DFT results

TaIrGe in P-42m was studied in GGA-PBEsol, where its atomic volume equals 18.1 Å³/atom.